1. Mn2Al (I4/mmm): DFT (LDA) calculated bandgap 0.0 eV
2. Tl5Cl3Br2 (C2/m), (010) surface, 4.4 Å film: DFT (r2SCAN) surface formation energy 0.1 J/m2